DFT results

formula; system; functional; remark; (0/-2) charge transition level above the VBM of orthorhombic Hf0.5Zr0.5O2 [eV]
Si on Hf's site near the interface of orthorhombic Hf0.5Zr0.5O2(100) on amorphous SiO2; 0.1 Å into the amorphous SiO2 from interface 1, at a site bonded to 6 O; TASK; "one site in one model; includes a wider rearrangement of the stack; not converged with the cell's size; the same calculation in HSE06 missed its lab check"; 4.52